{"compound": "Bi4S3Se3", "space_group": "C2/m", "system": "two-dimensional structure, 2 monolayers", "method": "PBE+D3", "IP [eV]": 5.78}
{"compound": "Hf4ScN5", "space_group": "I4/m", "system": "(001) slab, film 4.5 angstroms in thickness", "method": "GGA-PBE", "avg. NN distance rNN [angstrom]": 2.207, "geometric slab thickness excluding atomic radii [angstrom]": 2.349, "shortest interatomic distance d_min [angstrom]": 2.190}
{"compound": "SnPtS", "space_group": "P213", "system": "point defect Te_{S}, 1 of 8 replaced", "method": "rSCAN", "theoretical maximum bandgap in the neighbourhood of the Fermi energy [eV]": 0.660, "theoretical HOMO-LUMO energy gap ΔEHL [eV]": 0.660}
{"compound": "Ga2TeSe", "space_group": "P-6m2", "method": "MACE-MPA-0+D3(BJ) (machine-learned potential)", "G_Hill [GPa]": 19.01, "VRH Young's modulus [GPa]": 47.23, "c11 [GPa]": 72.29, "c12 [GPa]": 23.09, "c13 [GPa]": 12.99, "c33 [GPa]": 43.61}